Simulation summary

trigonal Be2CaP2 (space group P-3m1) by PET-MAD-S 1.6 (machine-learned potential) -> κl,avg (300 K) 22.61 W/(m·K), κL (⊥ c, 300 K) 25.06 W/(m·K), c-axis lattice thermal conductivity at 300 K 17.71 W/(m·K), lattice thermal conductivity (κxx + κyy + κzz)/3 at 300 K with one isotope per element 23.34 W/(m·K)
orthorhombic silicon disulfide, +1.2% [100] uniaxial strain by PBE+D3(BJ) -> longest center-to-vertex distance in the S coordination polyhedron 2.142 Å, mean ε_trans -0.473 %
trigonal Mo2TaCN2 (space group P3m1), fixed TaNb2CN2 cell by DFT-PBEsol -> calculated bandgap energy 0.00 eV
half-Heusler NiScSb, +1.2% [001] uniaxial strain by DFT-PBEsol -> mass per unit volume 6.764 g/cc, ⟨dNN⟩ 2.619 Å, smallest first-neighbour distance of antimony 2.619 Å, longest center-to-vertex distance in the Sb coordination polyhedron 2.619 Å, mean ε_trans -0.267 %